Calculated properties

Compound, System, Functional, Remark, Potential energy (relative to the slab at rest and the projectile far away) [eV]
GaN(0001) covered with ¾ Cl per top-layer Ga, "one impact of a neutral 25 eV Ar atom, along the surface normal, aiming point 0.1 Å from the uppermost Ga atom, trajectory missing Cl 1.8 Å above the top by 1.78 Å and Cl 1.8 Å above the top by 1.85 Å, 0 K slab, at the instant of maximum force on the projectile", PBEsol on r2SCAN geometries, "not checked against measurements; one trajectory, not a mean", 10.12
initially clean buckled-dimer Si(100)-p(2×2) with 13.5 F atoms added per nm², "one impact of a neutral 50 eV Ar atom, incident along the normal, on a line that passes 1.99 Å from F 0.9 Å above the top and 1.23 Å from F 0.2 Å below the top, slab at 0 K, at the moment of the greatest force on the projectile", PBEsol on r2SCAN geometries, "not checked against measurements; one trajectory, not a mean", 8.47
"α-cristobalite SiO2(101) with 4.9 single silanols per nm², after adding 2.5 HF per nm²", "one impact of a neutral 25 eV Ar atom, incident along the normal, on a line that passes 1.30 Å from O 1.1 Å below the top and 0.26 Å from Si 2.1 Å below the top, slab at 0 K, at the moment of the greatest force on the projectile", r²SCAN, "not checked against measurements; one trajectory, not a mean", 13.12
"aminated monoclinic HfO2(001), with 3.8 bridging NH2 and 3.8 bridging OH per nm², after adding 3.8 HF per nm²", "one impact of a neutral 25 eV Ar atom, normal-incidence trajectory, lateral offset 0.12 Å from F (0.3 Å above top) and 1.94 Å from Hf (0.8 Å below top), T = 0 K, evaluated when the force on the projectile is greatest", r²SCAN, "not checked against measurements; one trajectory, not a mean", 9.20
"TiN(111), with a full layer of O in the places of the next N", "one impact of a neutral 25 eV Ar atom, normal-incidence trajectory, lateral offset 0.46 Å from O (0.9 Å above top) and 1.34 Å from Ti (at top), T = 0 K, evaluated when the force on the projectile is greatest", r2SCAN+rVV10 on r2SCAN geometries, "not checked against measurements; one trajectory, not a mean", 9.63